Calculated properties

We ran r²SCAN+rVV10 on the reaction Ru(EtCp)2 → C14H17Ru* + H* (by C-H scission; Ru(EtCp)2 = bis(ethylcyclopentadienyl)ruthenium) at a full inhibitor layer of CF3COOH (bound by CF3COOH → C2O2F3* + ½ H2; 6.3 per nm²), less one molecule per cell, on bare Ru(0001) (1.57 nm² cell) (remark: the inhibitors move aside, over an unknown barrier) and found that its reacting C-H distance at the transition state is 1.73 angstrom, its reacting H-Ru distance at the transition state is 1.98 angstrom and its reacting C-Ru distance at the transition state is 2.41 angstrom. When the reaction HfCp(NMe2)3 → C11H22HfN3* + H* (by C-H scission; HfCp(NMe2)3 = (cyclopentadienyl)tris(dimethylamido)hafnium) at a full inhibitor layer of butanethiol (bound by BuSH → C4H9* + S* + ½ H2; 2.7 per nm²) on bare W(110) (1.48 nm² cell) is calculated with r²SCAN+rVV10 (remark: an unconfirmed saddle; the inhibitors move aside, over an unknown barrier), the reacting C-H distance at the transition state is 1.60 angstrom, the reacting H-W distance at the transition state is 1.82 angstrom and the reacting C-W distance at the transition state is 2.32 angstrom. When the reaction Hf(NMe2)4 → C8H23HfN4* + H* (by C-H scission; Hf(NMe2)4 = tetrakis(dimethylamido)hafnium) at a full inhibitor layer of 2,2,6,6-tetramethyl-3,5-heptanedione (enol) (bound by Hthd → C11H19O2* + ½ H2; 1.3 per nm²), less one molecule per cell, on bare Cu(111) slab (1.48 nm² surface unit cell) is calculated with r²SCAN+rVV10, the reacting C-H distance at the transition state is 1.76 angstrom, the reacting H-Cu distance at the transition state is 1.72 angstrom and the reacting C-Cu distance at the transition state is 2.58 angstrom.